Calculated properties

SbAsTe3 (R3m) (temperature: 300) was studied in Boltzmann equation in PET-MAD, on a structure that the potential relaxed and DFT didn't, where its cutoff MFP giving half of the total lattice thermal conductivity at 300 K by the BTE with a machine-learned force field equals 14.4 nm. the lead titanium oxide Pb2TiO4 (P4_2/mbc) was studied in r2SCAN+U, where its calculated density equals 7.66 g cm⁻³ and its signed distance to the hull of all other phases (positive above) equals 14 meV atom⁻¹. Within DFT (r2SCAN), RhSbTe (P2_13) (temperature: 300) is found to have a c-axis κ_lat at 300 K from first-principles Boltzmann transport (r²SCAN) of 16.40 W/mK. SrCaO2 (P4/mmm) was studied in full matrix elements in PBEsol, on HSE06's bands, where its mobility of electrons from a full-matrix-element calculation equals 40 cm2/V·s. Ba4ZnGaN4 (Cmmm) was studied in optB86b-vdW, where its enthalpy of formation equals -0.61 eV/atom. Within DFT (r2SCAN), LaBiHf2O7 (P3121) (temperature: 300) is found to have a four-phonon scattering rate of heat-carrying phonons normalized to their total rate at 300 K (Boltzmann equation, r2SCAN functional) of 16.1 % and a mean free path above which phonons carry half of the heat at 300 K (Boltzmann transport, r²SCAN) of 14.5 nm. The (20-1) surface of Cs2RbHf3Ge3SbO16 (Cm) was studied in DFT (r2SCAN), where its γ_surf equals 0.79 J m⁻². Within DFT (r2SCAN), a (100)-oriented surface of ytterbium nickel silicide YbNiSi2 (Cmcm) (no spin) is found to have a γ_surf of 1.56 J m⁻². Within r2SCAN+U, the rubidium titanium vanadium oxide RbTi2V3O12 (R-3c) is found to have an incompressibility of 99 GPa. The (01-11) surface of Hg2Sn (P-3m1) was studied in r2SCAN+rVV10, where its γ_surf equals 0.15 J m⁻². Within DFT (r2SCAN), intermetallic NaAu2Tl (P6_3/mmc) is found to have a total magnetic moment per atom of 0.00 μB per atom. Within hybrid DFT (HSE06), ordered Ga0.25Al0.75As (P6_3mc) is found to have a Nv*K* (electrons, HSE06) of 2.1, an effective mass m* of electrons along the axis of smallest mass from the HSE06 hybrid functional of 0.25 m₀, a HSE06 electron effective mass along the heaviest direction of 0.63 m₀, a minimum same-k energy spacing from the lowest conduction band to the next near the conduction band minimum in HSE06 of 0.01 eV, an assured n-type complexity factor calculated with the HSE06 hybrid functional of 1.1 and an assured HSE06 electron DOS effective mass of 0.15 m₀.